{"compound": "Cd1 Na2 S1 Te1", "space_group": "Cm", "method": "PBEsol", "mean electronic relative permittivity": 6.154, "long-wavelength refractive index (mean over directions)": 2.481}
{"compound": "O8 Sn1 Zr3", "space_group": "I-42m", "method": "r²SCAN", "mean electronic relative permittivity": 4.936, "long-wavelength refractive index (mean over directions)": 2.222, "birefringence (extraordinary less ordinary index)": -0.106}